Simulation summary

With r2SCAN+rVV10, we obtain for the cubic molybdenum dinitride (100) surface (#227) an ionisation energy of 6.55 eV.

Calculations on the (100) surface of In4Ga2O9 (C2/m) with r²SCAN yield an ionisation energy of 6.76 eV.